Calculated properties

## ZrHfN (Pmn21), (1 0 0)-oriented surface, slab thickness = 8.2 Å
GGA-PBE results
mean NN distance: 2.167 Å
height difference between the highest and lowest nuclei in the film: 6.385 Å
min. internuclear distance: 2.068 Å

## Zn5S2Te3 (R3m), (11-20)-oriented surface, slab thickness = 4.1 Å
GGA-PBEsol results
mean NN distance: 2.372 Å
height difference between the highest and lowest nuclei in the film: 2.839 Å
min. internuclear distance: 2.244 Å

## PbZnSe2 (R3m), sheet, 2 layers
PBE+D3(BJ) results
mean NN distance: 2.592 Å
distance between the outermost atomic planes: 12.92 Å
mean interlayer distance: 7.942 Å

## BiNaS2 (R-3m), (11-20)-oriented surface, slab thickness = 6.0 Å
GGA-PBEsol results
mean NN distance: 2.758 Å
height difference between the highest and lowest nuclei in the film: 3.869 Å
min. internuclear distance: 2.692 Å

## Sn8AuPd, thin film exposing the (010) face, ~12 Å thick, indexed on the ordered crystal's axes, outermost Sn replaced by Sb
GGA-PBEsol results
mean NN distance: 2.776 Å
distance between the outermost atomic planes: 8.934 Å
first-neighbor distance from a substitutional site to the film's host atoms: 2.771 Å

## GeSiO4 (C2221), (1 1 0)-oriented surface, slab thickness = 10.0 Å
GGA-PBEsol results
mean NN distance: 1.663 Å
height difference between the highest and lowest nuclei in the film: 6.521 Å
min. internuclear distance: 1.623 Å

## Fe2PtPd (Pmmm), (110) surface, 6.5 Å film
GGA-PBEsol results
mean NN distance: 2.595 Å
height difference between the highest and lowest nuclei in the film: 4.364 Å
min. internuclear distance: 2.580 Å

## CrB (Cmcm), (0 0 1)-oriented surface, slab thickness = 8.7 Å
GGA-PBEsol results
mean NN distance: 1.933 Å
height difference between the highest and lowest nuclei in the film: 7.239 Å
min. internuclear distance: 1.741 Å

## TiSiC2 (P63mc), (11-20)-oriented surface, slab thickness = 8.1 Å
GGA-PBEsol results
mean NN distance: 1.879 Å
height difference between the highest and lowest nuclei in the film: 6.687 Å
min. internuclear distance: 1.796 Å

## Ag3Au, thin film exposing the (111) face, thickness of about 10 Å, with substitution of the outermost Ag by In
GGA-PBE results
mean NN distance: 2.928 Å
distance between the outermost atomic planes: 7.579 Å
first-neighbor distance from a substitutional site to the film's host atoms: 2.932 Å

## FeNi3 (Pmmn), (1 0 0)-oriented surface, slab thickness = 4.1 Å
GGA-PBE results
mean NN distance: 2.426 Å
height difference between the highest and lowest nuclei in the film: 1.976 Å
min. internuclear distance: 2.422 Å

## W6C5 (C2/m), (1 1 0)-oriented surface, slab thickness = 4.4 Å
r²SCAN results
mean NN distance: 2.016 Å
height difference between the highest and lowest nuclei in the film: 3.165 Å
min. internuclear distance: 1.974 Å

## wurtzite MgTe (P63mc), (11-20)-oriented surface, slab thickness = 11.4 Å
GGA-PBEsol results
mean NN distance: 2.748 Å
height difference between the highest and lowest nuclei in the film: 9.486 Å
min. internuclear distance: 2.711 Å

## BAlNP (R3m), (11-20)-oriented surface, slab thickness = 9.5 Å
GGA-PBEsol results
mean NN distance: 1.715 Å
height difference between the highest and lowest nuclei in the film: 8.404 Å
min. internuclear distance: 1.424 Å

## Fe4SeS3, 2D form
DFT-LDA results
mean NN distance: 2.145 Å
distance between the outermost atomic planes: 2.582 Å
cell parameter a: 5.006 Å
average distance from S to its 4 nearest neighbors: 2.129 Å
average distance from Se to its 4 nearest neighbors: 2.268 Å

## β-MgAgSb (P4/nmm), (1 0 0)-oriented surface, slab thickness = 11.1 Å
GGA-PBE results
mean NN distance: 2.849 Å
height difference between the highest and lowest nuclei in the film: 10.16 Å
min. internuclear distance: 2.787 Å